Computed values

amorphous HfO2 with 6.7 OH per nm², C atom (in C8H25HfN4; bonded to 3 H and N; one of 8 alike) of reacted Hf(NMe2)4 (turned into C8H25HfN4 (with H from the slab, on Hf and O)), coverage 0.84 per nm² / HSE06 ΔSCF on r²SCAN+rVV10 geometries (remark: not checked against measurements; one small patch, and a learned potential made the glass; other products may be lower) / shift of the carbon 1s binding energy from that of carbon bonded to 3 H and one N in tetrakis(dimethylamino)hafnium vapour -0.64 eV
first transition state in the aqueous cleavage of the Si-Si bond of SiH-Si at a corner of a ten-atom cage cut from silicon and capped with H, as on a (111) face (a cluster model of silicon) by HF2⁻, 3 further explicit waters, etchant at 1 mol/L, associative path; at this point: Si-F forms and 2 H transfers / B3LYP-D4/C-PCM / length of the Si–Si bond to the leaving group 2.344 Å / magnitude of the imaginary wavenumber 154 cm^-1 / Si···F distance for the bond being formed 2.152 Å / attack angle relative to the bond to the leaving group 85 °
a-InGaZnO4 (low density, 5.53 g/cc), O atom (bonded to 2 In, 1 Ga and 1 Zn at 1.84 to 2.32 Å), defect-free, quenched sample 2 / LAK on r²SCAN geometries (remark: such values missed their lab check; a learned potential made the glass) / NQCC C_Q for ¹⁷O 3.67 MHz
amorphous 1:3:6 indium-gallium-zinc oxide, O atom (neighbours Ga at 1.82 Å (which has 4 O), Zn at 1.98 Å (4 O), Zn at 2.16 Å (4 O), Zn at 2.19 Å (5 O); 2.8 Å from the defect) at an O vacancy holding one H (charge +1; as H on metal; the missing O was bonded to 2 Ga and 2 Zn; nearest metals Ga at 1.9 Å, Zn at 2.1 Å, Zn at 2.5 Å, Ga at 3.0 Å and Zn at 3.1 Å) / HSE06 on r²SCAN geometries (remark: such values missed their lab check; a learned potential made the glass; the sign means little, as η is near 1) / NQCC C_Q for ¹⁷O -3.12 MHz / asymmetry parameter η of the electric field gradient tensor 0.98
α-AlF3(01-12) with one added AlF3 unit, reaction Al(NH3)* + 3 F* → AlF3(NH3)(g) at the added Al atom (originally bonded to 5 F), 1.92 nm² cell / ωB97M-V//r²SCAN+rVV10 (remark: not checked against measurements; a state may be metastable) / desorption energy of the volatile etch product 2.61 eV
gaseous CHClI, name: chloroiodomethyl radical / PBE0-D3(BJ)//ωB97X-D3(BJ) (remark: not checked against measurements) / vertical ionization energy 8.19 eV / EA (vertical) 0.55 eV / AEA 1.51 eV / anion vertical electron detachment energy (VEDE) 2.50 eV
organosilicate glass (SiCOH) with CH2 as a quarter of its bridges (modelled as Si32C16O48H32), reaction Si-C + H2O → Si-OH + H-C of one molecule with one Si-C bond, at one 1.87 Å bond picked as typical, with the attacked Si bonded to 2 O and 2 C, and the leaving C to 2 H and 2 Si at angles of 108°, 108° and 120° to the bond / transition-state theory on r²SCAN+rVV10 (remark: not checked against measurements; the glass is a bond-switching model; may be several orders of magnitude too high; no tunnelling or back reaction) / log10 rate coefficient (s⁻¹, molecule already at the bond, 25 °C) -24.5 / lg r at 25 °C (reaction frequency r per bond in s⁻¹, gas uptake equilibrated at 1 bar) -25.2
the reaction Mo((CH3)3CN)2(N(CH3)2)2* → Mo((CH3)3CN)2(N(CH3)2)* + N(CH3)2* on Mo(110) precovered with 9.1 NH per nm², 1.75 nm² cell / optB88-vdW//rev-vdW-DF2 (remark: the same calculation in rev-vdW-DF2 missed its lab check on clean surfaces' barriers; the layer rearranges into a higher form than its reference, and a lower one may exist) / transition-state level on the energy profile, with the gas-phase reactant as zero -0.35 eV
one H2 molecule on free-standing graphene with a divacancy / transition-state theory on RPBE-D3(0) on r²SCAN+rVV10 geometries (remark: not checked against measurements; the molecule can also react with the sheet; rough, by a factor of ten or more; no tunnelling) / log10 k (through-sheet barrier-crossing rate k in s⁻¹ per opening, from gas at 1 bar, 25 °C) -73.8 / log10 k (through-sheet barrier-crossing rate k in s⁻¹ per opening, from gas at 1 bar, 400 °C) -29.2
Ga2O3 with an amorphous structure, O atom (bonded to 3 Ga; 2.47 Å from the defect) at an O vacancy holding two H (charge 0; as two H on metals; the missing O was bonded to 3 Ga; nearest metals Ga at 1.6 Å, Ga at 1.8 Å, Ga at 2.7 Å, Ga at 2.8 Å and Ga at 3.4 Å) / LAK on r²SCAN geometries (remark: such values missed their lab check; a learned potential made the glass) / NQCC C_Q for ¹⁷O 5.32 MHz
amorphous Ta2O5 with 4.7 OH per nm², reaction [C2H5O]* + Hf(NMe2)4 → NMe2* + [C2H5O]Hf(NMe2)3 (Hf(NMe2)4 = tetrakis(dimethylamido)hafnium) at a full inhibitor layer of ethanol (bound by EtOH + OH* → C2H5O* + H2O; 4.7 per nm²), less one molecule per cell,, 1.27 nm² cell, gas at 10 Pa / transition-state theory on HSE06-D3(BJ)//r²SCAN+rVV10 (remark: not checked against measurements; in the adsorbed product the ligand only bridges to the surface; no saddle was found; one patch of a glass that a learned potential made; the products lie above the transition state; the slab has a lower form; with estimated vibrations) / log₁₀ of the net reaction rate per surface site (s⁻¹) at 150 °C, side reactions ignored 4.1 / log₁₀ of the net reaction rate per surface site (s⁻¹) at 250 °C, side reactions ignored 4.0 / log₁₀ of the net reaction rate per surface site (s⁻¹) at 350 °C, side reactions ignored 3.9
gas-phase electron-impact dissociative ionization e + Ir(PF3)3 → Ir(PF3)2⁺ + PF3 + 2e / PBE0-D3(BJ)//ωB97X-D3(BJ) (remark: not checked against measurements) / thermodynamic threshold (T = 0 K) 9.55 eV
amorphous 3:2:1 indium-gallium-zinc oxide, In atom (bonded to 5 O; 3.89 Å from the defect) at an O vacancy holding one H (charge -1; as H on metal; the missing O was bonded to 2 In and 2 Ga; nearest metals Ga at 2.0 Å, In at 2.1 Å, In at 2.2 Å, Ga at 2.2 Å and In at 3.5 Å) / r2SCAN (remark: such values missed their lab check, which had only other elements; a learned potential made the glass; metals trap two of the electrons, and in HSE06 such forms are almost never as stable as charge +1) / ¹¹⁵In quadrupolar coupling constant C_Q 292 MHz / asymmetry parameter η of the electric field gradient tensor 0.13
an isolated pair of neutral Al and Tl atoms, lowest electronic state found, relative to the separate atoms / scalar-relativistic MP2 (remark: not checked against measurements; lacks spin-orbit coupling, which matters here) / interaction energy at a separation of 1 Å 134.2 eV / interaction energy at a separation of 1.1 Å 85.91 eV / interaction energy at a separation of 1.2 Å 55.95 eV / interaction energy at a separation of 1.3 Å 36.96 eV / interaction energy at a separation of 1.4 Å 24.61 eV / interaction energy at a separation of 1.5 Å 16.39 eV
dissociation of adsorbed CHOH into adsorbed COH and H on Rh(111) / harmonic transition-state theory on rev-vdW-DF2 (remark: this method missed its lab check on barriers) / log₁₀ of the forward rate constant kf (s⁻¹) at 200 °C 13.0 / log₁₀ of the forward rate constant kf (s⁻¹) at 300 °C 13.0 / log₁₀ of the forward rate constant kf (s⁻¹) at 400 °C 13.0 / common logarithm of the rate constant of the back reaction in s⁻¹ per site, at 300 °C and unit coverages 4.1
missing oxygen atom in amorphous In-Ga-Zn oxide with In, Ga and Zn in the atomic ratio 1:1:2, 162-atom sample no. 6, Fermi level at the conduction band minimum, against ½O2 / r2SCAN (remark: a learned potential made the glass; not checked against measurements) / ΔEf(min) + ΔEm(long-range) for charge state +2 3.57 eV